Computed values

At the PBE+D3(BJ) level, W2V2S3Se5 in Pm shows an average volume per atom of 18 Å³/atom.

At the PBEsol level, MgHgSe2 in R-3m shows an average volume per atom of 22 Å³/atom.